Calculated properties

PBE+D3(BJ) predicts that WMoS2Se2 [P-6m2, no. 187] has a heat of formation of -0.78 eV/atom.
MACE-MPA-0 (machine-learned potential) predicts that HfPbLa2O6 [R-3, no. 148] (at a pressure of 8 GPa) has a V/N of 15.4 Å3/atom.
BLYP gives caesium cadmium triiodide [Pm-3m, no. 221] a V/N of 47.8 Å3/atom.
MACE-MPA-0 (machine-learned potential) gives Ge3S2Se [P-3m1] an elastic stiffness constant C44 of 50.75 GPa, a VRH Poisson's ratio of 0.291, an aggregate compressional wave velocity VP of 4.809 km s⁻¹, a polycrystalline transverse sound velocity of 2.610 km s⁻¹ and a θD^el of 313.9 K.